DFT results

Crystal & Symmetry & Case & Functional & Remark & Result \\
\hline
transition state for gas-phase oxidative addition of HCl to Ir(CH2CHCH2)(CO)2 to give IrH(CH2CHCH2)Cl(CO)2 & - & singlet PES & ωB97X-D3(BJ) & - & Cl-H distance (breaking bond) 1.61 Å; Cl-H Mayer bond order (breaking bond) 0.44; Ir-Cl distance (forming bond) 2.62 Å; Ir-Cl Mayer bond order (forming bond) 0.41; Ir-H distance (forming bond) 1.67 Å; Ir-H Mayer bond order (forming bond) 0.50 \\
the gas-phase dissociative electron attachment e⁻ + SnMe3(OCH2CF3) → SnMe2(OCH2CF3)⁻ + CH3 & - & - & ωB97M-V//ωB97X-D3(BJ) & not checked against measurements & thermochemical threshold energy at 0 K 0.67 eV \\
Cd single atom on pristine 1H-phase TaS2 monolayer, free-standing & - & - & RPBE on rev-vdW-DF2 geometries & the same calculation in r2SCAN+rVV10 missed its lab check & binding energy (at its deepest site, against the free atom, positive if bound) 0.01 eV; energy relative to the free atom (at the transition state for passing through) 4.44 eV \\
a-InGaZnO4 at a low density of 5.53 g/cm³ & - & Ga atom (bonded to 4 O; 3.42 Å from the defect) (the higher in coupling of 2 such) at interstitial H (charge +1; as a hydroxyl; nearest metals Ga at 2.3 Å, Zn at 2.6 Å, Zn at 2.7 Å, Ga at 2.9 Å and In at 3.1 Å) & HSE06 on r2SCAN geometries & such values missed their lab check; a learned potential made the glass & quadrupole coupling C_Q of ⁷¹Ga 23.0 MHz \\
splitting of surface-bound Ta(NH3)F4 into surface-bound TaF4 and NH3 on the nitrogen-terminated (10-11) face of the epsilon phase of TaN & - & - & optB88-vdW//rev-vdW-DF2 & this method puts whole depositions too far uphill & reaction energy (each species adsorbed separately) -0.56 eV \\
gas-phase reaction Ru(dmap)3 + H2O → Ru(OH)(dmap)2 + Hdmap & - & dmap: 1-dimethylamino-2-propoxo & ωB97M-V//PBE0-D3(BJ) & not checked against measurements & reaction enthalpy at 298 K 36.9 kJ/mol; Gibbs energy of reaction at 298 K and 1 bar 12 kJ/mol; Gibbs energy of reaction at 500 K and 1 bar -3 kJ/mol; Gibbs energy of reaction at 700 K and 1 bar -18 kJ/mol \\
atomic Cl adsorbed on dried amorphous SiO2, with strained, exposed Si and 1.4 free OH per nm² & - & coverage 0.69 per nm² & r2SCAN+rVV10 & one small patch, and a learned potential made the glass; the surface is metastable, as it has a lower form & deformation energy of the surface 2.68 eV; interaction energy of the deformed adsorbate and surface -3.79 eV; nonlocal dispersion term of the adsorption energy -0.11 eV; zero-point energy change on adsorption 0.04 eV; highest harmonic wavenumber of the adsorbate 565 cm-1 \\
wurtzite AlN with O on 12.5% of the anion sites and compensating vacancies on 4.17% of the cation sites & - & stress-free, Al46N42O6 cell, single domain & r2SCAN+rVV10 & not checked against measurements & piezoelectric constant e33 1.44 C/m²; piezoelectric constant e31 -0.70 C/m²; piezoelectric constant e15 -0.32 C/m²; piezoelectric constant e31,f of a clamped film -1.12 C/m² \\
diamond cubic Si & Fd-3m & Rh on Si's site, in its lowest form at each charge & HSE06 hybrid DFT & - & transition level above the valence band top at a hydrostatic volume change of -1.5% (+1/0) 0.580 eV; transition level above the valence band top at a hydrostatic volume change of +1.5% (+1/0) 0.591 eV; transition level above the valence band top at -2% biaxial strain in the (001) plane in the most favourable orientation (+1/0) 0.374 eV; transition level above the valence band top at +2% biaxial strain in the (001) plane in the most favourable orientation (+1/0) 0.350 eV; transition level above the valence band top at -1% strain under uniaxial stress along [110] in the most favourable orientation (+1/0) 0.482 eV; transition level above the valence band top at +1% strain under uniaxial stress along [110] in the most favourable orientation (+1/0) 0.484 eV \\
interstitial O in amorphous In-Ga oxide (In:Ga = 1:2) & - & at a site where it rests at charge 0 as a peroxide ion, with O bonded to Ga at 1.95 Å, In at 2.20 Å, and O bonded to Ga at 2.02 Å, In at 2.17 Å & DD-PBE0 & a learned potential made the glass; not checked against measurements, and a related check on crystals missed; a single hole may be bound too weakly; one site in one model & effective correlation energy U -0.67 eV \\
aniline adsorbed on bare α-MoO3(010) & - & not dissociated, surface concentration 0.77E14 cm-2 & r2SCAN+rVV10 & the gap nearly closes, so it's sensitive to the cell and method & shortest hydrogen bond (N-H···O, from the adsorbate's H to the acceptor) 2.28 Å; largest change in C-N bond length on adsorption -0.043 Å; largest change in C-C bond length on adsorption 0.016 Å \\
Sr-Hf co-doped wurtzite AlN with 25% Sr and 25% Hf on the cation sites & - & zero external stress, random alloy modelled by one Al24Sr12Hf12N48 SQS, no domain walls & r2SCAN+rVV10 & - & clamped-ion piezoelectric constant e33 -0.49 C/m²; internal-strain part of the piezoelectric constant e33 2.21 C/m²; clamped-ion elastic constant C33 321 GPa \\
gas-phase ion-pair formation e⁻ + HfCp(OMe)2 → HfCp(OMe)⁺ + OCH3⁻ + e⁻ & - & - & B2GP-PLYP-D3(BJ)//ωB97X-D3(BJ) & not checked against measurements & thermochemical threshold energy at 0 K 9.45 eV \\
the gas-phase dissociative ionization e⁻ + NiCl2 → NiCl + Cl⁺ + 2 e⁻ & - & - & PBE0-D3(BJ)//ωB97X-D3(BJ) & not checked against measurements & thermochemical threshold energy at 0 K 16.88 eV \\
transition state for diffusion of O into the Al-terminated θ-CuAl2(001) surface & - & weakest-bound O_ads of 4 per cell (5.5 atoms nm⁻²), between its minimum-energy sites on the surface and in the first 2.15 Å below, coadsorbates staying on the surface & rev-vdW-DF2 & - & height of O above the clean surface's top atoms -0.76 Å; distance from O to the nearest Al 1.81 Å; distance from O to the nearest other O of the layer 2.49 Å; Bader charge of O -1.75 e \\
amorphous In-Ga-Zn-O (In:Ga:Zn = 1:1:4) & - & O atom (bonded to 1 Ga and 2 Zn; 3.97 Å from the defect) at an O vacancy (charge 0; the missing O was bonded to 4 Zn; nearest metals Zn at 1.5 Å, Zn at 1.8 Å, Zn at 1.9 Å, Zn at 2.8 Å and Zn at 3.3 Å) & r2SCAN meta-GGA & such values missed their lab check; a learned potential made the glass & quadrupole coupling C_Q of ¹⁷O 4.26 MHz; field-gradient asymmetry η 0.39 \\